We ran r²SCAN+rVV10 on monoclinic Li3PaI7 (space group Cm, monoclinic) and found that its ΔEf is -1.20 eV/atom.
When orthorhombic TlGeBr3 (space group Pnma, orthorhombic) is calculated with r²SCAN+rVV10, the ΔEf is -0.74 eV/atom.
We ran r²SCAN+U+rVV10 on monoclinic AlVCl6 (space group C2/c, monoclinic) and found that its ΔEf is -1.63 eV/atom.
We ran r²SCAN on monoclinic CaMg11Ag (space group C2/m, monoclinic) and found that its ΔEf is -0.06 eV/atom.
We ran r²SCAN on La3Zr7Ir4 (space group C2/m) and found that its ΔEf is -0.57 eV/atom.
We ran r²SCAN on orthorhombic Zr3AlO (space group Cmcm, orthorhombic) and found that its ΔEf is -1.42 eV/atom.
When orthorhombic CaLa2Au (space group Cmcm, orthorhombic) is calculated with r²SCAN, the ΔEf is -0.42 eV/atom.
When monoclinic Ni3Au2Zn4 (space group C2/m, monoclinic) is calculated with r²SCAN, the ΔEf is -0.16 eV/atom.
When NaLiBrCl (space group P63mc) is calculated with r²SCAN+rVV10, the ΔEf is -1.91 eV/atom.
When Zr4RhPd (space group Cmmm) is calculated with r²SCAN, the ΔEf is -0.54 eV/atom.
We ran r²SCAN on hexagonal Ta3B2As (space group P6_3/mmc, hexagonal) and found that its ΔEf is -0.74 eV/atom.
When cubic NaCu3TiTe4 (space group P-43m, cubic) is calculated with r²SCAN+rVV10, the ΔEf is -0.46 eV/atom.
When CsSiF5 (space group Imm2) is calculated with r²SCAN, the ΔEf is -3.36 eV/atom.
When rhombohedral zinc metal (space group R-3m, rhombohedral) is calculated with r²SCAN, the ΔEf is 0.01 eV/atom.
We ran r²SCAN on CaNiAu (space group Imma) and found that its ΔEf is -0.44 eV/atom.
When orthorhombic CH3KN2O (space group Pbca, orthorhombic) is calculated with r²SCAN+rVV10, the ΔEf is -0.74 eV/atom.